Task: estimate the strained cells' levels (r2SCAN, without spin-orbit coupling) result for Cd3BeTe4 (space group I-42m, tetragonal) (temperature: 300, bands: hse06, carriers: electrons, doping: 19).
Answer: CBM deformation potential E_def 5.6 eV

Q: What does strained cells' levels (r2SCAN, without spin-orbit coupling) give for Cu2WO4 (space group P-1, triclinic)?
A: The CBM deformation potential E_def is 1.4 eV.

Q: What does strained cells' levels (r2SCAN, without spin-orbit coupling) give for Sb2TeSe2 (space group R-3m)?
A: The CBM deformation potential E_def is 3.7 eV.

Task: estimate the strained cells' levels (r2SCAN, without spin-orbit coupling) result for AuAsSe (space group Pca21, orthorhombic).
Answer: CBM deformation potential E_def 2.5 eV